DFT results

lanthanum yttrium sulfide (space group P21/m, no. 11)
functional: r²SCAN+rVV10
energy separation between the two highest valence bands: 0.41 eV

Ca4PNBr2 (space group P2/m, no. 10)
functional: r2SCAN meta-GGA
energy separation between the two highest valence bands: 0.40 eV

Zn2SnSe4 (space group I-42m, no. 121)
functional: r²SCAN+rVV10
energy separation between the two highest valence bands: 0.00 eV

C22H14O (space group P-1, no. 2)
functional: r²SCAN+rVV10
energy separation between the two highest valence bands: 0.03 eV

C12H15N5O8 (space group P-1, no. 2)
functional: r²SCAN+rVV10
energy separation between the two highest valence bands: 0.08 eV

barium hexafluorohafnate (space group Cmme, no. 67)
functional: r2SCAN meta-GGA
energy separation between the two highest valence bands: 0.00 eV

SnSb2O6 (space group P-31m, no. 162)
functional: r2SCAN meta-GGA
energy separation between the two highest valence bands: 2.26 eV

CaInF5 (space group Immm)
functional: r2SCAN meta-GGA
energy separation between the two highest valence bands: 0.03 eV

platinum(IV) fluoride (space group P212121, no. 19)
functional: r2SCAN meta-GGA
energy separation between the two highest valence bands: 0.00 eV

CsHgIBr2 (space group P21/m, no. 11)
functional: r²SCAN+rVV10
energy separation between the two highest valence bands: 0.00 eV

C30H30N8O6 (space group P-1, no. 2)
functional: r²SCAN+rVV10
energy separation between the two highest valence bands: 0.00 eV

La4Al6O15 (space group C2/c, no. 15)
functional: r2SCAN meta-GGA
energy separation between the two highest valence bands: 0.00 eV

BaAl2GeS6 (space group P1, no. 1)
functional: r2SCAN meta-GGA
energy separation between the two highest valence bands: 0.18 eV

KDyS2 (space group R-3m, no. 166)
functional: r²SCAN+rVV10
energy separation between the two highest valence bands: 0.00 eV

titanite-type CaGe2O5 (space group C2/c, no. 15)
functional: r2SCAN meta-GGA
energy separation between the two highest valence bands: 0.13 eV

MgAs2 (space group I4122, no. 98)
functional: r2SCAN meta-GGA
energy separation between the two highest valence bands: 0.60 eV

Sm2SiAt2 (space group R-3m, no. 166)
functional: r²SCAN+rVV10
energy separation between the two highest valence bands: 0.00 eV

C17H18N2S2 (space group P-1, no. 2)
functional: r²SCAN+rVV10
energy separation between the two highest valence bands: 0.03 eV

Sr6Au2N3Cl (space group P-3m1, no. 164)
functional: r2SCAN meta-GGA
energy separation between the two highest valence bands: 0.00 eV

BaAgTeBr (space group P4/nmm, no. 129)
functional: r²SCAN+rVV10
energy separation between the two highest valence bands: 0.16 eV

Rb6UMo4O18 (space group C2/c, no. 15)
functional: r2SCAN meta-GGA
energy separation between the two highest valence bands: 0.00 eV

ZnInSbF6 (space group P3, no. 143)
functional: r²SCAN+rVV10
energy separation between the two highest valence bands: 1.81 eV

TlScCl4 (space group P2/c)
functional: r²SCAN+rVV10
energy separation between the two highest valence bands: 0.19 eV

KBiGeS4 (space group P21/c)
functional: r²SCAN+rVV10
energy separation between the two highest valence bands: 0.00 eV